* fluorinated α-Al2O3(0001), θ(F) = 10.2 nm⁻², top Al atom (originally bonded to 3 F and 3 O) carrying 2 py (py = pyridine), in a rebuilt form of the surface, 1.37 nm² cell: r2SCAN+rVV10 (remark: a state may be metastable; the surface has many rebuilt forms, and lower ones may exist) outward movement of the Al atom 0.92 Å
* zinc blende GaN co-doped with 8.33% Li and 16.7% Ti on the cation sites, stress-free, one quasi-random Ga36Ti8Li4N48 cell: r2SCAN+rVV10 effective CN of N 3.9, mean bond length of nitrogen atoms 1.945 Å
* zinc-blende InP (space group F-43m), Bi on In's site, net spin 0 μB at charge +2 and 1 μB at charge +1: DD-r2SCAN (remark: such values missed their lab check) E(q = +2, Req of q = +1) − E(q = +2, Req of q = +2) 0.19 eV, dimensionless Huang–Rhys coupling constant S for the defect relaxing in charge state +2 from its charge +1 geometry 7.4, effective phonon energy ħΩ in charge state +2, along the +2/+1 configuration coordinate 23 meV, E(q = +1, Req of q = +2) − E(q = +1, Req of q = +1) 0.21 eV, dimensionless Huang–Rhys coupling constant S for the defect relaxing in charge state +1 from its charge +2 geometry 8.1, effective phonon energy ħΩ in charge state +1, along the +2/+1 configuration coordinate 24 meV
* ferroelectric orthorhombic hafnia, La substitutional on Hf complexed with a Ta substitutional on Hf, charge -3, spin 1/2, about C1 symmetry, nucleus: O with 2 Hf at 2.03 to 2.09 Å and 1 Ta at 2.09 Å, 2.09 Å from the atom with the most spin: r2SCAN on HSE06 geometries (remark: the electron may be partly the host's own) electric quadrupole interaction constant eQV_zz/h of O-17 2.31 MHz, site spin magnetisation (Voronoi-cell integration) 0.037 electrons
* silicon (Si), substitutional Se atom complexed with a substitutional Sn atom, in its lowest form at each charge: r²SCAN relaxation volume at charge +2, Fermi level at the top of the valence band 17.3 Å^3, charge-state +2 relaxation volume, Fermi level pinned to the conduction band edge 11.6 Å^3, dΔE_f/dε for (001) in-plane biaxial strain (positive in tension), q = +2, εF = 0 at the VBM -132 meV/%, rate of change of the formation energy with uniaxial-stress tensile strain along [110], q = +2, Fermi energy at the valence band edge, lowest value over orientations -66 meV/%, max. dE_f/dε over orientations (uniaxial stress ∥ [110], tensile ε > 0, q = +2, EF = E_VBM) -58 meV/%
* gallium zinc oxide (amorphous, 1 Ga per 5 Zn), O atom (bonded to 4 Zn; 2.88 Å from the defect) at an O vacancy holding one H (charge -1; as H on metal; the missing O was bonded to 5 Zn; nearest metals Zn at 2.0 Å, Zn at 2.0 Å, Zn at 2.2 Å, Zn at 2.4 Å and Zn at 2.5 Å): r²SCAN (remark: such values missed their lab check; a learned potential made the glass; it may ionize in a larger cell; metals trap two of the electrons, and in HSE06 such forms are almost never as stable as charge +1) ¹⁷O quadrupolar coupling constant C_Q -2.64 MHz, EFG asymmetry parameter η 0.25
* clean Si(001)-2×1, with its top layer of Ge, neutral S atom on Si's site, 2.36 nm² cell: HSE06-D3(BJ)//r2SCAN+rVV10 (remark: r2SCAN+rVV10 missed its lab check; its electronic state is in doubt; may include the trapping of the dopant's carrier) energy change on moving the atom from the ninth to the second layer -1.90 eV, third-layer segregation energy between the dimer rows, referenced to the ninth layer, negative if favourable -0.44 eV, third-layer segregation energy under a dimer row, referenced to the ninth layer, negative if favourable -1.32 eV, ΔE(9→4) between dimer rows, negative when favorable -0.32 eV
* H3PO4-mediated Si–O bond hydrolysis in SiF3–OSiF3 (SiO2 cluster model) in water, 3 further explicit waters, etchant at 1 mol/L, associative path: ωB97M-V/SMD//B3LYP-D4 (remark: this method missed its lab check) free energy of the pre-reaction complex with respect to the isolated reactants at 25 °C 24.7 kJ/mol, free energy of the Si–O bond-forming transition state TS1 relative to the isolated reactants at 25 °C 29.9 kJ/mol, Gibbs energy change from the separated reactants to the first intermediate (adduct) at 25 °C 2.7 kJ/mol, Gibbs energy ΔG of the 2nd intermediate (addition complex) relative to the infinitely separated reactants at 25 °C 1.4 kJ/mol, TS3 free energy vs. free reactants (H transfer with Si-O bond rupture, 25 °C) 17.9 kJ/mol, Gibbs free energy of the product complex relative to the separated reactants at 25 °C 11.9 kJ/mol
* missing O atom with S added, near the boundary of amorphous HfO2 on amorphous In2O3, 0.0 Å into the amorphous HfO2 from interface 1: TASK (remark: one site in one model; the glass itself may hold the carrier; the defect moves or rebonds away from this site; includes a wider rearrangement of the stack; an unsure charge correction; its depth differs with its charge; the same calculation in HSE06 missed its lab check) thermodynamic transition level ε(+6/+4) relative to the valence band maximum of amorphous In2O3 0.79 eV, thermodynamic transition level ε(+4/0) relative to the valence band maximum of amorphous In2O3 1.12 eV
* cassiterite (stannic oxide), Cu substitutional on Sn, charge 0, spin 3/2, about C2v symmetry, nucleus: Sn with 6 O at 2.05 to 2.08 Å, 3.58 Å from the atom with the most spin, mean of 2 alike: DD-PBE0 on HSE06 geometries (remark: the ground state is unsure; the isotropic part lacks core polarization) ¹¹⁹Sn isotropic hyperfine parameter 14.0 MHz, A_dip(¹¹⁹Sn) (A∥ = A_iso + 2A_dip) -1.91 MHz
* HF2⁻-induced splitting of Ti(OH)3-OTi(OH)3 (TiO2 model cluster) at its Ti–O bond under aqueous conditions, 4 further explicit waters, etchant at 1 mol/L, a path on which the metal first binds the new group: r2SCAN-D4/SMD//B3LYP-D4 (remark: this method missed its lab check; the metal has fewer neighbors than in many solids, so may react far more easily than its film; the metal may hold too few waters; ωB97M-V's barriers on metals are below measured ones; forms with a further bridge, which can be much lower, were left out) activation free energy at 25 °C (largest rise from the reactants or any earlier minimum) 44.4 kJ/mol, log10 of the pseudo-first-order Eyring rate constant per bond in s⁻¹ at 25 °C and 1 mol/L etchant 5.0
* polar Pca2₁ phase of ZrO2 with 6.25 cat.% Ca and compensating vacancies on 3.12% of O sites, (001) film at 0% biaxial strain, one quasi-random Zr30Ca2O62 cell: r2SCAN+rVV10 (remark: the polar phase is strongly distorted) effective CN of Ca 6.9, mean bond length of calcium atoms 2.374 Å, effective CN of Zr 6.6, mean bond length of zirconium atoms 2.144 Å, effective CN of O 3.4, mean bond length of oxygen atoms 2.151 Å
* cubic yttria (space group Ia-3), Ca substitutional on Y complexed with a F substitutional on O, charge +1, spin 1/2, on the Y site with 6 O at a mean 2.28 Å, about C1 symmetry, nucleus: Y with 6 O at 2.22 to 2.31 Å, 2.31 Å from the atom with the most spin: r2SCAN on HSE06 geometries site spin magnetisation (Voronoi-cell integration) -0.011 electrons
* O vacancy near the HfO2-on-Si(001) interface after F addition to the defect, 2.7 Å into the amorphous HfO2 from interface 1, the upper (001) face of Si against HfO2: r²SCAN (remark: one site in one model; a nearby site is lower; a lower state of another sort isn't counted; not checked against measurements) detachment energy of fluorine as a free atom, with the charge state staying at +1 7.06 eV
* SiO2(101) (α-cristobalite, 4.9 single silanols/nm²), band of the antisymmetric Hf-Cl stretch of Cl bonded to Hf (one mode per cell) at the reacting site after the step Ga-O-H* + HfCl4 → Ga-O-HfCl3* + HCl (earlier: GaMe3 binds at O-H and loses Me as CH4, then H2O replaces the grafted group's Me with OH, releasing CH4 (twice)), 1.6 nm² cell: r2SCAN+rVV10 (remark: not checked against measurements; the product may have lower forms; less sure, as it couples to atoms that were held) absolute IR intensity A per cell (E-field perpendicular to the surface) 1.7 km/mol
* gas-phase ligand exchange Al(CH3CH(CH3)O)(CH3)2 + In(CH3)3 → Al(CH3)3 + In(CH3CH(CH3)O)(CH3)2: r2SCAN-D4//ωB97X-D3(BJ) (remark: not checked against measurements) enthalpy change from reactants to products at 298 K 70.3 kJ/mol
* substitutional Ir at the Nb site 1.2 Å below the Si-terminated NbSi2(10-12) surface: BEEF-vdW on rescaled rev-vdW-DF2 geometries (remark: the same calculation in rev-vdW-DF2 missed its lab check on pure metals) formation energy of substitutional Ir on the Nb site (referenced to the elemental solids) 0.00 eV, segregation energy relative to the equivalent site 4.1 Å below the surface (negative if this site is favored) -0.99 eV
* GaSb (F-43m) with Cd on 1.56% of the Ga sites (2.7×10²⁰ cm⁻³), periodic array of neutral dopants, at the undoped r2SCAN+rVV10 lattice, no spin-orbit coupling: TASK on r2SCAN geometries (remark: not checked against measurements) L-valley energy relative to the conduction band minimum in the undoped host 0.217 eV, doping-induced shift of the L valley relative to the conduction band edge -0.002 eV, energy separation of the Δ valley at 0.81 ΓX from the conduction band edge in the undoped material 0.670 eV, change from undoped to doped in the band-edge-referenced energy of the conduction valley 0.81 of the way from the zone centre to X -0.001 eV
* reaction of adsorbed Ni(CH2CHCH2) with adsorbed H to give adsorbed Ni and adsorbed CH3CHCH2 on the (111) surface of nickel: r2SCAN+rVV10//rev-vdW-DF2 (remark: the same calculation in rev-vdW-DF2 missed its lab check; the saddle is only one stage's, and another may be higher; DFT didn't follow the whole path) activation energy Ea (reference: reactants adsorbed separately) 0.74 eV
* CH2 adsorbed on Si-terminated NiSi2(111) with 15.6 × 10¹⁴ atoms/cm² of predeposited Si, 1.15 nm² cell: rev-vdW-DF2 (remark: the surface itself rearranges; an adsorbed state may be short-lived) net Bader charge of the adsorbate -1.24 e, work function change upon adsorption, ΔΦ -0.29 eV, ω_max of the adsorbate (harmonic) 3010 cm^-1
* As2Se3 (amorphous), reaction As-Se + H2 → As-H + H-Se of one molecule with one As-Se bond, at one 2.46 Å bond picked as typical, with the attacked As bonded to 3 Se, and the leaving Se to 1 Se and 1 As at an angle of 108° to the bond, at the transition state: r2SCAN+rVV10 (remark: a learned potential made the glass; other bonds change too) net charge on the attacked As by Bader partitioning 0.70 e, leaving Se Bader charge -0.28 e, Bader charge q of the attacking H from the incoming molecule -0.18 e, Bader charge on the transferred H atom 0.12 e
* Na adatom on θ-TaN(0001) with 1 ML NH at the next N sites: r2SCAN+rVV10 (remark: this method missed its lab check on metal adatoms; the program warned about an electronic state; the slab's magnetism may be an artefact; an idealized termination) adatom binding energy relative to the free atom (negative = bound) -1.519 eV
* reaction Co(tmeda)Cl2* + Si* → Co(tmeda)Cl* + SiCl* on Si-terminated CoSi2(111), tmeda: tetramethylethylenediamine: r2SCAN+rVV10//rev-vdW-DF2 (remark: the same calculation in rev-vdW-DF2 missed its lab check; the barrier may be too low, as DFT didn't follow the whole path; a lower minimum lies just before the saddle) activation energy Ea (reference: reactants adsorbed separately) 0.47 eV
* gaseous GeEt4, name: tetraethylgermane: G0W0@ωB97X-D3(BJ)//ωB97X-D3(BJ) electron binding energy of occupied level 7, numbered downward from the highest with degenerate levels taken together 14.4 eV, electron binding energy of occupied level 8, numbered downward from the highest with degenerate levels taken together 14.6 eV, electron binding energy of occupied level 9, numbered downward from the highest with degenerate levels taken together 15.4 eV, electron binding energy of occupied level 10, numbered downward from the highest with degenerate levels taken together 16.1 eV, electron binding energy of occupied level 11, numbered downward from the highest with degenerate levels taken together 19.9 eV